{"compound": "Cd2SnPbAs2Sb2", "space_group": "P1", "method": "HSE06 hybrid DFT", "remark": "doubtful: it includes the strain energy of another functional's geometry", "mixing energy relative to CdSnAsSb and CdPbAsSb in the Cc structure [meV/atom]": 0.239}